{"formula": "a free-standing (111) film of 3 cation layers cut from polar orthorhombic (Pca21) Hf0.5Zr0.5O2", "case": "polar axis c, Hf and Zr in alternate planes, with 4 × (O replaced by 2 F) on each face per 45 Å² cell", "xc": "PBEsol on r2SCAN+rVV10 geometries", "remark": "not checked against measurements; includes the effect of the field from its faces' net charge; it may have no barrier to the lower form; only metastable", "slab excess energy over the bulk crystal and isolated HF and H2O at 0 K, divided by the combined area of both faces [J m⁻²]": -0.809, "relative energy (references: monoclinic P21/c bulk, free HF and free H2O, 0 K) [meV per cation]": -327.0}
{"formula": "amorphous indium gallium zinc oxide with an atomic ratio of In:Ga:Zn = 3:1:2", "case": "O atom (neighbours Ga at 1.83 Å (which has 4 O), Zn at 2.06 Å (4 O), In at 2.07 Å (5 O); 3.84 Å from the defect) at an O vacancy holding one H (charge -1; as H on metal; the missing O was bonded to 3 In; nearest metals In at 1.9 Å, In at 2.2 Å, In at 2.2 Å, Zn at 3.5 Å and Zn at 3.5 Å)", "xc": "LAK on r2SCAN geometries", "remark": "such values missed their lab check; a learned potential made the glass; it may ionize in a larger cell; metals trap two of the electrons, and in HSE06 such forms are almost never as stable as charge +1; includes a lasting rearrangement of the glass", "nuclear quadrupole coupling constant C_Q of ¹⁷O [MHz]": 3.82, "asymmetry parameter η of the electric field gradient tensor": 0.52}
{"formula": "gaseous GaMe2(NC4H8)", "case": "name: dimethyl(pyrrolidino)gallium", "xc": "G0W0@ωB97X-D3(BJ)//ωB97X-D3(BJ)", "negative of the energy of occupied level 1 relative to vacuum, counted from the highest, degenerate levels grouped [eV]": 8.1}
{"formula": "InGaZnO4 (amorphous, surface OH: 6.9 nm⁻²)", "case": "band of the O-H stretch of OH bonded to Ga (one mode per cell) at the reacting site after the step O-H* + SiMe3(NMe2) → O-SiMe3* + HNMe2, A_cell = 1.2 nm²", "xc": "rev-vdW-DF2", "remark": "not checked against measurements; one small patch, and a learned potential made the glass; the product may have lower forms", "I_IR per cell (E ⊥ surface) [km/mol]": 2.4}